Simulation summary

With G0W0@ωB97X-D3(BJ)//ωB97X-D3(BJ), we obtain for gaseous MoO2(OMe) (name: methoxodioxomolybdenum) (remark: not checked against measurements) a binding energy of occupied level 13 (counted from the highest, with levels of like energy grouped) of 28.0 eV, a binding energy of occupied level 14 (counted from the highest, with levels of like energy grouped) of 28.4 eV and a binding energy of occupied level 15 (counted from the highest, with levels of like energy grouped) of 31.4 eV. With G0W0@ωB97X-D3(BJ)//ωB97X-D3(BJ), we obtain for gaseous P(NH2)(OtBu)2 (name: aminobis(tert-butoxy)phosphine) a binding energy of occupied level 13 (counted from the highest, with levels of like energy grouped) of 15.4 eV, a binding energy of occupied level 14 (counted from the highest, with levels of like energy grouped) of 15.7 eV, a binding energy of occupied level 15 (counted from the highest, with levels of like energy grouped) of 16.1 eV, a binding energy of occupied level 16 (counted from the highest, with levels of like energy grouped) of 16.8 eV, a binding energy of occupied level 17 (counted from the highest, with levels of like energy grouped) of 17.5 eV and a binding energy of occupied level 18 (counted from the highest, with levels of like energy grouped) of 18.6 eV.